Calculated properties

At the HSE06 level, LiTlO2 (I41/amd) shows a calculated minimum direct band gap of 2.55 eV.